Relaxed structures from a DFT study of HCOOH adsorbed on Mo(110) precovered with 1.7 (CH3)3CN per nm²

They can include metastable forms and reference structures, such as a clean host or a free molecule. Learned potentials proposed many of the starting structures, and made any amorphous part.

A slab (C13H29Mo100N3O2), relaxed in rev-vdW-DF2 with the first 50 atoms held:
147
Lattice="13.6343 0 0 -4.5448 12.8545 0 0 0 25" pbc="T T F"
Mo 0 0 6
Mo 2.727 0 6
Mo 5.454 0 6
Mo 8.181 0 6
Mo 10.907 0 6
Mo -0.909 2.571 6
Mo 1.818 2.571 6
Mo 4.545 2.571 6
Mo 7.272 2.571 6
Mo 9.998 2.571 6
Mo -1.818 5.142 6
Mo 0.909 5.142 6
Mo 3.636 5.142 6
Mo 6.363 5.142 6
Mo 9.089 5.142 6
Mo -2.727 7.713 6
Mo 0 7.713 6
Mo 2.727 7.713 6
Mo 5.454 7.713 6
Mo 8.181 7.713 6
Mo -3.636 10.284 6
Mo -0.909 10.284 6
Mo 1.818 10.284 6
Mo 4.545 10.284 6
Mo 7.272 10.284 6
Mo 0.909 1.286 8.226
Mo 3.636 1.286 8.226
Mo 6.363 1.286 8.226
Mo 9.089 1.286 8.226
Mo 11.816 1.286 8.226
Mo 0 3.856 8.226
Mo 2.727 3.856 8.226
Mo 5.454 3.856 8.226
Mo 8.181 3.856 8.226
Mo 10.907 3.856 8.226
Mo -0.909 6.427 8.226
Mo 1.818 6.427 8.226
Mo 4.545 6.427 8.226
Mo 7.272 6.427 8.226
Mo 9.999 6.427 8.226
Mo -1.818 8.998 8.226
Mo 0.909 8.998 8.226
Mo 3.636 8.998 8.226
Mo 6.363 8.998 8.226
Mo 9.089 8.998 8.226
Mo -2.727 11.569 8.226
Mo 0 11.569 8.226
Mo 2.727 11.569 8.226
Mo 5.454 11.569 8.226
Mo 8.181 11.569 8.226
Mo 7.278 2.56 10.402
Mo 12.701 2.552 10.366
Mo -2.692 7.708 10.43
Mo 2.736 7.736 10.427
Mo -3.625 10.278 10.448
Mo -0.906 10.268 10.43
Mo 4.529 10.281 10.428
Mo 0 0.001 10.461
Mo 5.44 0.003 10.476
Mo 8.18 0.001 10.479
Mo 1.801 2.583 10.464
Mo 4.536 2.575 10.466
Mo 9.994 2.57 10.482
Mo -1.811 5.14 10.483
Mo 3.619 5.149 10.468
Mo 6.366 5.134 10.462
Mo 9.088 5.148 10.467
Mo 0.903 5.154 10.486
Mo 0.009 7.704 10.476
Mo 5.457 7.715 10.451
Mo 8.198 7.71 10.466
Mo 1.808 10.29 10.469
Mo 7.268 10.282 10.465
Mo 6.364 12.839 10.475
Mo -1.812 12.851 10.468
Mo 0.908 1.273 12.578
Mo 3.582 1.329 12.647
Mo 8.991 1.341 12.62
Mo 11.812 1.264 12.64
Mo -0.085 3.78 12.617
Mo 8.16 3.838 12.642
Mo 10.966 3.767 12.618
Mo 5.431 3.881 12.563
Mo 10.019 6.409 12.641
Mo 1.86 6.488 12.609
Mo 4.586 6.458 12.579
Mo -1.79 8.993 12.575
Mo 0.931 9.024 12.591
Mo 3.665 9.021 12.579
Mo 6.377 9.003 12.582
Mo 9.104 8.996 12.574
Mo 2.824 11.531 12.61
Mo 8.232 11.539 12.647
Mo -2.722 11.564 12.58
Mo 6.356 1.298 12.652
Mo 2.747 3.892 12.669
Mo 7.256 6.446 12.652
Mo -0.977 6.461 12.723
Mo 0.009 11.586 12.655
Mo 5.47 11.576 12.664
N 4.94 0.372 13.931
N 8.636 5.456 13.918
N 6.877 12.499 13.936
O 1.855 5.091 14.248
C 0.531 4.684 14.532
O -0.283 5.896 14.786
H 10.133 3.694 15.283
H 0.26 6.566 15.26
C 4.967 0.326 15.424
H 9.723 1.129 15.413
C 8.743 5.367 15.407
C 6.844 12.578 15.427
H 12.22 1.745 15.5
H 7.591 3.52 15.54
H 0.524 4.092 15.465
H 10.93 5.294 15.457
H -0.267 11.109 15.54
H 2.17 11.881 15.477
H 13.442 0.448 15.594
H 7.095 0.772 15.563
H 3.524 1.952 15.634
H 5.225 2.485 15.625
H 9.538 7.39 15.613
H -1.577 12.319 15.591
H 4.693 12.27 15.578
H 6.608 5.002 15.68
H 7.763 7.289 15.735
H 6.428 10.45 15.673
H 8.163 10.857 15.676
C 10.068 4.685 15.775
C 9.991 0.16 15.877
C 12.43 0.743 15.914
C -0.55 12.103 15.926
C 1.841 12.85 15.895
C 4.542 1.695 15.974
C 7.57 4.543 15.955
C 8.704 6.782 16.001
C 7.167 11.195 16.008
H 10.14 4.522 16.862
H 9.95 0.284 16.971
H 12.413 0.81 17.013
H -0.54 12.062 17.027
H 1.885 12.782 16.994
H 4.548 1.684 17.076
H 7.629 4.474 17.052
H 8.781 6.738 17.099
H 7.16 11.231 17.109

A slab (C13H29Mo100N3O2), relaxed in rev-vdW-DF2 with the first 50 atoms held:
147
Lattice="13.6343 0 0 -4.5448 12.8545 0 0 0 25" pbc="T T F"
Mo 0 0 6
Mo 2.727 0 6
Mo 5.454 0 6
Mo 8.181 0 6
Mo 10.907 0 6
Mo -0.909 2.571 6
Mo 1.818 2.571 6
Mo 4.545 2.571 6
Mo 7.272 2.571 6
Mo 9.998 2.571 6
Mo -1.818 5.142 6
Mo 0.909 5.142 6
Mo 3.636 5.142 6
Mo 6.363 5.142 6
Mo 9.089 5.142 6
Mo -2.727 7.713 6
Mo 0 7.713 6
Mo 2.727 7.713 6
Mo 5.454 7.713 6
Mo 8.181 7.713 6
Mo -3.636 10.284 6
Mo -0.909 10.284 6
Mo 1.818 10.284 6
Mo 4.545 10.284 6
Mo 7.272 10.284 6
Mo 0.909 1.286 8.226
Mo 3.636 1.286 8.226
Mo 6.363 1.286 8.226
Mo 9.089 1.286 8.226
Mo 11.816 1.286 8.226
Mo 0 3.856 8.226
Mo 2.727 3.856 8.226
Mo 5.454 3.856 8.226
Mo 8.181 3.856 8.226
Mo 10.907 3.856 8.226
Mo -0.909 6.427 8.226
Mo 1.818 6.427 8.226
Mo 4.545 6.427 8.226
Mo 7.272 6.427 8.226
Mo 9.999 6.427 8.226
Mo -1.818 8.998 8.226
Mo 0.909 8.998 8.226
Mo 3.636 8.998 8.226
Mo 6.363 8.998 8.226
Mo 9.089 8.998 8.226
Mo -2.727 11.569 8.226
Mo 0 11.569 8.226
Mo 2.727 11.569 8.226
Mo 5.454 11.569 8.226
Mo 8.181 11.569 8.226
Mo 7.302 2.601 10.413
Mo -1.799 5.132 10.413
Mo 6.359 5.141 10.449
Mo 3.641 5.159 10.42
Mo -0.909 10.254 10.438
Mo 1.831 10.293 10.437
Mo 9.993 10.287 10.445
Mo 3.622 12.841 10.431
Mo 9.069 12.846 10.415
Mo 10.896 0.002 10.463
Mo -0.904 2.567 10.485
Mo 1.838 2.561 10.478
Mo 4.548 2.571 10.479
Mo 9.997 2.572 10.472
Mo 0.915 5.134 10.485
Mo 9.104 5.148 10.47
Mo -0.001 7.715 10.474
Mo 2.725 7.72 10.466
Mo 5.457 7.717 10.453
Mo 8.176 7.713 10.457
Mo 10.909 7.702 10.47
Mo 4.53 10.293 10.461
Mo 7.264 10.278 10.452
Mo 0.915 12.842 10.475
Mo -1.812 12.853 10.478
Mo 11.916 1.235 12.617
Mo 6.404 1.306 12.582
Mo 9.103 1.301 12.63
Mo 5.458 3.845 12.579
Mo -0.078 3.915 12.643
Mo 8.164 3.897 12.64
Mo 1.908 6.343 12.604
Mo 4.544 6.409 12.585
Mo 7.262 6.427 12.6
Mo 9.987 6.438 12.575
Mo -1.875 9 12.633
Mo 0.892 8.98 12.636
Mo 3.607 9.001 12.59
Mo 6.371 8.989 12.592
Mo 9.074 8.997 12.6
Mo -2.761 11.549 12.551
Mo -0.001 11.531 12.59
Mo 5.437 11.598 12.584
Mo 8.188 11.576 12.582
Mo 3.638 1.224 12.74
Mo 0.921 1.282 12.65
Mo 2.738 3.829 12.661
Mo 10.934 3.885 12.653
Mo -0.909 6.41 12.666
Mo 2.777 11.534 12.705
N 9.539 2.899 13.914
N -0.492 8.073 13.928
N 2.248 2.259 13.971
O -0.025 12.797 14.328
C 5.834 0.399 14.526
O 2.165 12.082 14.794
H 11.602 1.8 15.249
H -0.005 2.981 15.255
H 1.66 11.408 15.299
H 5.868 1.022 15.439
C 9.679 2.823 15.401
H 1.161 4.339 15.404
C -0.428 8.063 15.421
H 10.205 0.7 15.465
C 2.077 2.359 15.451
H 11.24 4.334 15.469
H 1.416 6.894 15.466
H 1.68 8.652 15.517
H 0.822 0.578 15.59
H -0.935 5.957 15.581
H -2.346 7.052 15.638
H -1.993 9.569 15.643
H -0.353 10.244 15.57
H 7.921 1.589 15.708
H 7.585 3.343 15.722
H 3.609 3.899 15.661
H 9.591 4.985 15.668
H 2.57 0.263 15.79
C 10.627 1.672 15.763
C 0.921 3.322 15.758
H 4.211 2.235 15.88
C 10.253 4.143 15.923
C 1.021 7.843 15.874
C 1.759 0.969 16.022
C 8.305 2.567 16.029
C -1.301 6.926 15.96
C -0.949 9.402 15.958
C 3.366 2.908 16.079
H 10.825 1.649 16.847
H 0.717 3.37 16.84
H 10.378 4.108 17.017
H 1.084 7.796 16.973
H 1.638 1.025 17.116
H 8.382 2.572 17.127
H -1.271 6.899 17.061
H -0.912 9.416 17.059
H 3.247 3.006 17.169

A slab (C13H29Mo100N3O2), relaxed in rev-vdW-DF2 with the first 50 atoms held:
147
Lattice="13.6343 0 0 -4.5448 12.8545 0 0 0 25" pbc="T T F"
Mo 0 0 6
Mo 2.727 0 6
Mo 5.454 0 6
Mo 8.181 0 6
Mo 10.907 0 6
Mo -0.909 2.571 6
Mo 1.818 2.571 6
Mo 4.545 2.571 6
Mo 7.272 2.571 6
Mo 9.998 2.571 6
Mo -1.818 5.142 6
Mo 0.909 5.142 6
Mo 3.636 5.142 6
Mo 6.363 5.142 6
Mo 9.089 5.142 6
Mo -2.727 7.713 6
Mo 0 7.713 6
Mo 2.727 7.713 6
Mo 5.454 7.713 6
Mo 8.181 7.713 6
Mo -3.636 10.284 6
Mo -0.909 10.284 6
Mo 1.818 10.284 6
Mo 4.545 10.284 6
Mo 7.272 10.284 6
Mo 0.909 1.286 8.226
Mo 3.636 1.286 8.226
Mo 6.363 1.286 8.226
Mo 9.089 1.286 8.226
Mo 11.816 1.286 8.226
Mo 0 3.856 8.226
Mo 2.727 3.856 8.226
Mo 5.454 3.856 8.226
Mo 8.181 3.856 8.226
Mo 10.907 3.856 8.226
Mo -0.909 6.427 8.226
Mo 1.818 6.427 8.226
Mo 4.545 6.427 8.226
Mo 7.272 6.427 8.226
Mo 9.999 6.427 8.226
Mo -1.818 8.998 8.226
Mo 0.909 8.998 8.226
Mo 3.636 8.998 8.226
Mo 6.363 8.998 8.226
Mo 9.089 8.998 8.226
Mo -2.727 11.569 8.226
Mo 0 11.569 8.226
Mo 2.727 11.569 8.226
Mo 5.454 11.569 8.226
Mo 8.181 11.569 8.226
Mo 5.463 0.015 10.422
Mo 7.269 2.555 10.425
Mo 12.704 2.552 10.365
Mo -2.699 7.693 10.409
Mo 2.733 7.739 10.425
Mo 5.457 7.715 10.449
Mo 4.532 10.278 10.423
Mo -0.001 -0.001 10.462
Mo 1.806 2.577 10.471
Mo 4.528 2.577 10.455
Mo 9.995 2.569 10.483
Mo -1.81 5.141 10.484
Mo 6.363 5.133 10.463
Mo 9.083 5.14 10.468
Mo 0.906 5.15 10.488
Mo 3.62 5.151 10.47
Mo 0.001 7.708 10.494
Mo 8.197 7.71 10.464
Mo -3.624 10.276 10.464
Mo -0.909 10.289 10.469
Mo 1.811 10.295 10.469
Mo 7.267 10.287 10.466
Mo 3.64 12.847 10.469
Mo 6.362 12.841 10.47
Mo -1.809 12.853 10.47
Mo 0.918 1.278 12.577
Mo 3.633 1.294 12.588
Mo 6.345 1.286 12.564
Mo 9.006 1.349 12.623
Mo 11.811 1.272 12.639
Mo -0.073 3.778 12.611
Mo 10.975 3.774 12.616
Mo 5.425 3.871 12.575
Mo 8.184 3.858 12.644
Mo 10.026 6.432 12.642
Mo 1.861 6.485 12.621
Mo 4.589 6.457 12.576
Mo 7.254 6.452 12.648
Mo 0.998 8.951 12.614
Mo 3.669 9.037 12.57
Mo 6.371 9.008 12.585
Mo 9.089 8.996 12.565
Mo -0.004 11.577 12.637
Mo 2.731 11.578 12.593
Mo 5.461 11.571 12.648
Mo 2.752 3.889 12.678
Mo -0.981 6.473 12.74
Mo -1.804 8.961 12.653
Mo 8.221 11.545 12.655
Mo -2.746 11.574 12.657
N 8.632 5.475 13.918
N -1.345 10.603 13.927
N 6.831 12.514 13.932
O 1.86 5.082 14.251
C 0.535 4.672 14.532
O -0.275 5.885 14.798
H 9.758 1.307 15.319
H 10.291 3.884 15.313
H 0.277 6.539 15.282
H 0.314 9.016 15.312
C 8.71 5.382 15.408
C -1.25 10.528 15.417
C 6.747 12.615 15.42
H 12.288 1.704 15.507
H 7.769 3.409 15.499
H 0.53 4.075 15.462
H 10.889 5.561 15.509
H -2.207 8.571 15.544
H 0.931 10.681 15.504
H 4.565 12.503 15.511
H 13.392 0.31 15.642
H 6.625 4.771 15.632
H 9.24 7.484 15.638
H -0.671 12.621 15.634
H 7.49 7.163 15.728
H -3.338 9.945 15.654
H 6.136 10.534 15.67
H 7.898 10.79 15.736
H -2.427 12.338 15.721
C 9.922 0.329 15.814
C 10.095 4.858 15.807
C 0.131 9.989 15.812
C 12.4 0.692 15.933
C 7.628 4.42 15.92
C 8.483 6.775 16.009
C -2.339 9.589 15.952
C 6.925 11.217 16.028
C -1.444 11.931 16.008
H 9.859 0.489 16.902
H 10.157 4.699 16.895
H 0.2 9.832 16.899
H 12.359 0.77 17.031
H 7.672 4.344 17.018
H 8.546 6.734 17.108
H -2.297 9.532 17.051
H 6.878 11.267 17.127
H -1.385 11.895 17.108

A slab (C13H29Mo100N3O2), relaxed in rev-vdW-DF2 with the first 50 atoms held:
147
Lattice="13.6343 0 0 -4.5448 12.8545 0 0 0 25" pbc="T T F"
Mo 0 0 6
Mo 2.727 0 6
Mo 5.454 0 6
Mo 8.181 0 6
Mo 10.907 0 6
Mo -0.909 2.571 6
Mo 1.818 2.571 6
Mo 4.545 2.571 6
Mo 7.272 2.571 6
Mo 9.998 2.571 6
Mo -1.818 5.142 6
Mo 0.909 5.142 6
Mo 3.636 5.142 6
Mo 6.363 5.142 6
Mo 9.089 5.142 6
Mo -2.727 7.713 6
Mo 0 7.713 6
Mo 2.727 7.713 6
Mo 5.454 7.713 6
Mo 8.181 7.713 6
Mo -3.636 10.284 6
Mo -0.909 10.284 6
Mo 1.818 10.284 6
Mo 4.545 10.284 6
Mo 7.272 10.284 6
Mo 0.909 1.286 8.226
Mo 3.636 1.286 8.226
Mo 6.363 1.286 8.226
Mo 9.089 1.286 8.226
Mo 11.816 1.286 8.226
Mo 0 3.856 8.226
Mo 2.727 3.856 8.226
Mo 5.454 3.856 8.226
Mo 8.181 3.856 8.226
Mo 10.907 3.856 8.226
Mo -0.909 6.427 8.226
Mo 1.818 6.427 8.226
Mo 4.545 6.427 8.226
Mo 7.272 6.427 8.226
Mo 9.999 6.427 8.226
Mo -1.818 8.998 8.226
Mo 0.909 8.998 8.226
Mo 3.636 8.998 8.226
Mo 6.363 8.998 8.226
Mo 9.089 8.998 8.226
Mo -2.727 11.569 8.226
Mo 0 11.569 8.226
Mo 2.727 11.569 8.226
Mo 5.454 11.569 8.226
Mo 8.181 11.569 8.226
Mo 13.623 0.005 10.426
Mo -1.813 5.131 10.402
Mo 3.626 5.134 10.396
Mo -3.629 10.284 10.447
Mo 1.852 10.286 10.426
Mo 7.295 10.316 10.395
Mo 0.92 12.846 10.449
Mo 3.64 12.836 10.429
Mo 10.897 0.005 10.47
Mo 1.823 2.56 10.476
Mo 4.543 2.569 10.46
Mo 7.277 2.563 10.469
Mo 9.985 2.572 10.474
Mo 12.723 2.57 10.481
Mo 0.906 5.138 10.484
Mo 6.35 5.149 10.467
Mo 9.078 5.152 10.47
Mo -2.722 7.706 10.466
Mo 0 7.722 10.466
Mo 2.736 7.714 10.481
Mo 5.46 7.708 10.486
Mo 8.168 7.72 10.466
Mo -0.894 10.279 10.467
Mo 4.561 10.273 10.474
Mo -1.823 12.851 10.466
Mo 3.686 1.248 12.648
Mo 11.91 1.238 12.614
Mo 6.371 1.276 12.578
Mo 2.716 3.827 12.648
Mo 5.438 3.839 12.576
Mo -0.105 3.899 12.623
Mo 10.903 3.867 12.649
Mo 1.838 6.314 12.594
Mo 4.491 6.345 12.615
Mo -0.93 6.407 12.649
Mo 9.981 6.45 12.565
Mo 0.934 8.977 12.637
Mo 9.097 9.018 12.591
Mo 6.44 9.053 12.61
Mo -2.714 11.564 12.581
Mo 0.017 11.563 12.574
Mo 2.753 11.554 12.575
Mo 5.457 11.588 12.592
Mo 8.21 11.588 12.563
Mo 0.923 1.293 12.664
Mo 9.101 1.295 12.653
Mo 8.127 3.895 12.655
Mo 7.301 6.395 12.723
Mo -1.84 9.011 12.656
Mo 3.585 8.966 12.674
N 2.331 2.209 13.943
N 9.491 2.933 13.93
N -0.446 8.032 13.917
O 4.496 7.765 14.239
C 5.821 8.172 14.534
O 6.625 6.957 14.79
H 6.066 6.29 15.249
H 1.163 6.357 15.269
H 11.235 1.514 15.438
C 2.3 2.267 15.435
C 9.53 2.872 15.423
H 0.644 3.684 15.44
C -0.325 7.944 15.405
H 1.864 7.999 15.444
H 8.77 0.824 15.533
H 3.139 4.281 15.543
H -1.364 6.029 15.535
H 5.821 8.764 15.465
H 0.148 1.971 15.581
H 7.503 2.08 15.6
H 4.357 2.976 15.608
H 11.672 3.245 15.551
H 9.865 5.02 15.633
H 0.345 10.01 15.618
H 1.869 0.138 15.652
H 3.608 0.533 15.663
H 8.15 4.54 15.666
H -2.432 7.45 15.69
H -1.421 9.801 15.74
C 1.04 7.342 15.765
C 8.525 1.826 15.926
C 10.942 2.487 15.876
C 0.905 2.707 15.891
C 3.347 3.271 15.938
C 2.614 0.874 15.998
C 9.164 4.249 15.991
C -1.443 7.046 15.956
C -0.45 9.351 16.005
H 1.126 7.18 16.852
H 8.542 1.777 17.026
H 10.992 2.396 16.972
H 0.864 2.814 16.987
H 3.333 3.318 17.038
H 2.605 0.895 17.099
H 9.188 4.231 17.091
H -1.372 6.975 17.053
H -0.369 9.308 17.102
